[r2SCAN meta-GGA] Ti4WRu5 (space group P4/mmm, No. 123): electrons per atom (filled shells, Ti 3d) = 2.7, band centre from the Fermi level (filled shells, Ti 3d) = -2.98 eV, electrons per atom (filled shells, W 5d) = 4.8, band centre from the Fermi level (filled shells, W 5d) = -3.34 eV, electrons per atom (filled shells, Ru 4d) = 7.3, band centre from the Fermi level (filled shells, Ru 4d) = -3.33 eV
[r2SCAN meta-GGA] Ti5Ga2P2 (space group Cmce, No. 64): electrons per atom (filled shells, Ti 3d) = 3.0, band centre from the Fermi level (filled shells, Ti 3d) = -1.80 eV, electrons per atom (filled shells, Ga 4s) = 1.3, band centre from the Fermi level (filled shells, Ga 4s) = -6.48 eV, electrons per atom (filled shells, Ga 4p) = 2.5, band centre from the Fermi level (filled shells, Ga 4p) = -2.21 eV